PBE+D3(BJ) gives the zirconium platinum sulfide ZrPtS₄ (P2/m, no. 10) (-1.5% biaxial strain in the (100) plane) a hole mass (harmonic mean over directions) of 0.540 m_e, an energy relative to the unstrained cell of 4.044 meV/atom and a mean in-plane stress, positive in tension of -2.230 GPa.
LDA predicts that Ge4SSeTe2 (Pm) (remark: doubtful: the gap is so narrow that the bands may be inverted) has a hole mass (harmonic mean over directions) of 0.177 m_e.
LDA gives the yttrium indium nitride Y₃In₅N₈ (Cmm2, no. 35) (-2.4% biaxial strain in the (001) plane) (remark: doubtful) a hole mass (harmonic mean over directions) of 0.599 m_e.
TPSS gives ScYAl2O6 (P4/mmm) a hole mass (harmonic mean over directions) of 0.704 m_e.
PBE+SOC gives a 2D sheet of platinum zirconium titanium sulfide PtZrTiS₆ (+0.75% biaxial strain in its plane) a hole mass (harmonic mean over directions) of 0.502 m_e.
LDA gives Ge3SiO8 (P2/m) (+1% biaxial strain in the (100) plane) a hole mass (harmonic mean over directions) of 1.291 m_e.
PBE predicts that Ba3In2O6 (I4/mmm) (-0.8% biaxial strain in the (100) plane) has a hole mass (harmonic mean over directions) of 1.042 m_e, an energy relative to the unstrained cell of 0.725 meV/atom and a mean in-plane stress, positive in tension of -0.848 GPa.
LDA gives 27R-CSi (R3m, no. 160) a hole mass (harmonic mean over directions) of 0.645 m_e. Measurements on CSi (4H, P63mc) find a hole mass of 1 m_e (density-of-states).
PBE gives the potassium lanthanum hafnium oxide K₂La₂Hf₃O₁₀ (I4/mmm, no. 139) (remark: doubtful) a hole mass (harmonic mean over directions) of 2.257 m_e.
PBEsol gives Mg₂O₆SiTi (R3, no. 146) (-2.4% uniaxial strain along [11-20]) (remark: doubtful) a hole mass (harmonic mean over directions) of 1.826 m_e.
r2SCAN predicts that Mg₄O₈SiSn (P3m1, no. 156) has a hole mass (harmonic mean over directions) of 3.610 m_e.
rSCAN gives ScNbO4 (P-4m2) a hole mass (harmonic mean over directions) of 1.267 m_e.
r2SCAN gives the strontium hafnium titanium oxide Sr₂HfTiO₆ (I4/m, no. 87) (remark: doubtful) a hole mass (harmonic mean over directions) of 1.809 m_e.
PBE gives the scandium gallium yttrium nitride ScGaY₂N₄ (P4̄2m, no. 111) a hole mass (harmonic mean over directions) of 1.421 m_e.
mBJ gives C₃GeO₈ (C2, no. 5) (+2% uniaxial strain along [100]) a hole mass (harmonic mean over directions) of 2.696 m_e.
LAK predicts that Mg2SiGeO6 (R3) has a hole mass (harmonic mean over directions) of 2.250 m_e.